DFT results

Compound & Space group & Method & Remark & Result \\
\hline
orthorhombic Cd3HgSSeTe2 & Amm2, #38 & r2SCAN & - & hole effective mass (harmonic mean over directions) 0.138 mₑ; highest zone-center phonon frequency of the computed cell 246.9 1/cm; mixing energy relative to Hg4SSeTe2 and Cd4SSeTe2 in the Amm2 structure 6.736 meV per atom \\
Cs3RbTl2In2Te4 & Pm & PBEsol & - & hole effective mass (harmonic mean over directions) 0.833 mₑ; Hill-averaged shear modulus G_H 5.91 GPa; polycrystalline Young's modulus (Hill) 15.66 GPa; highest zone-center phonon frequency of the computed cell 124.7 1/cm; mixing energy relative to Cs2TlInTe2 and Rb2TlInTe2 in the Pm structure -1.072 meV per atom; ν_VRH 0.325 \\
trigonal InGeO3 & P-31m, #162 & HLE16 & - & hole effective mass (harmonic mean over directions) 1.063 mₑ \\
orthorhombic SrCaMgAsP & Cmc21, #36 & r2SCAN+D3(BJ)-ATM & - & hole effective mass (harmonic mean over directions) 0.400 mₑ \\
monoclinic Ba2ReH7 & Cm, #8 & WC & - & hole effective mass (harmonic mean over directions) 3.001 mₑ \\
Ag2CdSiSe2S2 & Pc & MS-PBEl & - & hole effective mass (harmonic mean over directions) 0.910 mₑ \\
rhombohedral PbHg4S4Se & R3m, #160 & EV93 & - & hole effective mass (harmonic mean over directions) 0.251 mₑ \\
rhombohedral Sc3In3HfSe8 & R-3m, #166 & HLE16 & - & hole effective mass (harmonic mean over directions) 0.277 mₑ \\
GaVO4 & C2/m & WC & doubtful & hole effective mass (harmonic mean over directions) 2.190 mₑ \\
orthorhombic Ga2In2As3Sb & Fmm2, #42 & HISS & - & hole effective mass (harmonic mean over directions) 0.112 mₑ \\
triclinic PtO2F2 & P-1, #2 & rVV10 & - & hole effective mass (harmonic mean over directions) 3.158 mₑ; Hill-averaged shear modulus G_H 16.89 GPa; polycrystalline Young's modulus (Hill) 43.79 GPa; ν_VRH 0.296 \\
rhombohedral KNaO6At2 & R3, #146 & PBEsol & - & hole effective mass (harmonic mean over directions) 0.161 mₑ; Hill-averaged shear modulus G_H 27.18 GPa; polycrystalline Young's modulus (Hill) 68.91 GPa; highest zone-center phonon frequency of the computed cell 680.5 1/cm; mixing energy relative to KO3At and NaO3At in the R3c structure 12.52 meV per atom; ν_VRH 0.268 \\
hexagonal Li2Ba2PAs & P-6m2, #187 & r2SCAN+D3(BJ) & - & hole effective mass (harmonic mean over directions) 0.354 mₑ \\
monoclinic Sn2SSe3 & C2/m, #12 & r2SCAN+D3(BJ) & - & hole effective mass (harmonic mean over directions) 0.404 mₑ; Hill-averaged shear modulus G_H 20.01 GPa; polycrystalline Young's modulus (Hill) 49.66 GPa; ν_VRH 0.241 \\
Na2TeBr3Cl3 & Cm & PBEsol & - & hole effective mass (harmonic mean over directions) 2.524 mₑ \\
monoclinic RbCdIrBr4Cl2 & C2, #5 & PBEsol & - & hole effective mass (harmonic mean over directions) 2.145 mₑ; Hill-averaged shear modulus G_H 6.09 GPa; polycrystalline Young's modulus (Hill) 16.21 GPa; highest zone-center phonon frequency of the computed cell 319.7 1/cm; mixing energy relative to RbCdIrCl6 and RbCdIrBr6 in the P312 structure -0.909 meV per atom; ν_VRH 0.332 \\